ZnV2O6 (zinc metavanadate) (C2, no. 5), +0.5% uniaxial strain along [001] by PBEsol -> cell parameter a 9.814 angstrom, b lattice parameter 3.599 angstrom, c 6.767 angstrom, mass density 3.683 g/cm^3, mean distance to the closest neighbouring atom 1.737 angstrom, d_min(V–first shell) 1.658 angstrom; vs observed: unstrained ZnV2O6 (C2): density = 4.35 g/cm³
SnMoS4 (P3m1, no. 156), at 4 GPa by rev-vdW-DF2 -> cell parameter a 3.423 angstrom, c 11.12 angstrom, mass density 5.047 g/cm^3, mean distance to the closest neighbouring atom 2.482 angstrom, d_min(Sn–first shell) 2.515 angstrom, longest Sn–X distance (X = first-shell neighbor) 2.520 angstrom